DFT results

| Formula | Case | Theory | Remark | Result |
|---|---|---|---|---|
| an O vacancy near the interface of SiO2 on Si0.5Ge0.5(001) strained to Si | 2.0 Å into the amorphous SiO2 from interface 1, total charge 0, reaction: Si-Si + H2 → Si-H + H-Si | HISS | one path at one site in one model; may include a change elsewhere in the stack; not checked against measurements | Ea,fwd 1.92 eV; energy of the transition state relative to the final state 2.77 eV; ΔE_rxn -0.85 eV |
| Si₂O≡Si• defect at the SiO2/Si0.75Ge0.25(001) interface, Si0.75Ge0.25 pseudomorphic to Si | 0.7 Å into the Si0.75Ge0.25 from interface 2, total charge 0, reaction: Si-F → bare Si + F in a nearby bond | HSE06 | one path at one site in one model; a lower spin state wasn't relaxed; not checked against measurements | Ea,fwd 2.92 eV; energy of the transition state relative to the final state 0.82 eV |